DFT results

| compound | symmetry | case | theory | remark | result |
|---|---|---|---|---|---|
| monoclinic Pt3Sn4 | #12 | (0 0 1) surface, slab thickness = 16.2 Å | r²SCAN+SOC | - | D(E) averaged from about 0.2 eV below to about 0.2 eV above E_F 0.420 states/eV per atom |
| trigonal MgCd7Se4Te4 | #156 | large pair separation | DFT (PBEsol) | doubtful: the cells may differ in a second way, such as a distortion that only some of them made, so their differences needn't come from the stated change | energy of the pair relative to the two isolated defects -0.242 eV |
| Zr3Ag5 | - | slab model of the (110) surface, thickness of about 7 Å, with substitution of the outermost Ag by Mg | DFT (PBEsol) | doubtful: a label or description may not fit the structure that was computed | substituent–host NN distance in the slab 2.679 Å |
| tetragonal Cd5S4Se | #82 | (1 0 0) surface, slab thickness = 9.3 Å | DFT (PBEsol) | - | valence band maximum below the vacuum level 5.80 eV |